At the r2SCAN+rVV10 level, Ru(C5H5)2 adsorbed on the clean Ta(110) surface (undissociated, 0.81 molecules/nm²) (remark: partly dissociated, with a bond stretched by over 18%) shows a largest change in Ru-C bond length on adsorption of 2.425 Å, a largest change in C-C bond length on adsorption of 0.150 Å and a largest change in C-H bond length on adsorption of 0.031 Å.
At the r²SCAN level, a substitutional cadmium impurity at the germanium site in rutile germania (lowest-energy configuration for each charge state) (remark: the supercell may bias an open shell's anisotropy; not checked against measurements) shows a lowest principal value of the elastic dipole (positive if it expands the crystal) (charge -1, Fermi level at the valence band top) of 13.8 eV, a middle principal value of the elastic dipole (positive if it expands the crystal) (charge -1, Fermi level at the valence band top) of 23.2 eV and a highest principal value of the elastic dipole (positive if it expands the crystal) (charge -1, Fermi level at the valence band top) of 26.6 eV.
At the r2SCAN ΔSCF on r2SCAN+rVV10 geometries level, a surface Y atom (bonded to 5 O, and to N of the adsorbate; 1.3 Å below the adsorbate-free surface's top heavy atom; one of 2 alike) beside the adsorbed product of the step O-H* + Ti(NMe2)4 → O-Ti(NMe2)3* + HNMe2 on (111) facet of Y₂O₃ in the bixbyite structure, hydroxylated to 3.1 bridging OH per nm² (0.52 nm⁻² coverage) (remark: its lab check passed, but had no case like this; its calibration, in a metal, may not carry over; the product may have lower forms; less sure for a transition metal in a compound) shows a core-level Y 3d5/2 binding energy (from the vacuum level of the adsorbate-free surface, calibrated to one measured line) of 160.05 eV.
At the ωB97M-V//ωB97X-D3(BJ) level, gaseous Zr(tBu)(OMe)3 (name: (tert-butyl)trimethoxozirconium) shows a change in the cation's energy on relaxing from the neutral's geometry of -0.78 eV.